Simulation summary

formula	space group	case	theory	mean NN distance [Å]	film thickness (nucleus to nucleus) [Å]	shortest interatomic contact [Å]
tetragonal Ti$_{5}$Se$_{4}$(110) slab	I4/m	13.6 Å thick film	r2SCAN	2.583	11.34	2.559